| compound | symmetry | method | average volume per atom [A^3/atom] |
|---|---|---|---|
| Pt2Pb7Sn | Cm | PBEsol | 26.4 |